DFT results

Ra2AsI (R-3m) / OFR2 (remark: doubtful) / hole mass (harmonic mean over directions) 1.440 m_e
monoclinic indium gallium telluride (InGa₂Te₃) (C2/m, monoclinic) / OFR2 / hole mass (harmonic mean over directions) 0.419 m_e
GeC7 (Cm) / TPSS / hole mass (harmonic mean over directions) 0.552 m_e / energy of mixing from Ge and C in the P63/mmc structure 678.5 meV/atom
orthorhombic GaSBr (Pmn2₁, orthorhombic) / LDA (remark: doubtful) / hole mass (harmonic mean over directions) 1.015 m_e
monoclinic In₂Ga₄TeS₃Se₂ (Cm, monoclinic) / optB88-vdW / hole mass (harmonic mean over directions) 0.844 m_e
monoclinic zirconium tin sulfide (ZrSn₄S₁₀) (C2/m, monoclinic) / r²SCAN+D3(BJ)-ATM / hole mass (harmonic mean over directions) 0.886 m_e
hexagonal Ta₃TeI₇ (P6₃mc, hexagonal), 2D sheet, 1 layer / r²SCAN+D3(BJ)+SOC (remark: doubtful) / hole mass (harmonic mean over directions) 1.834 m_e
chalcopyrite CdSiAs₂ / mBEEF / hole mass (harmonic mean over directions) 0.181 m_e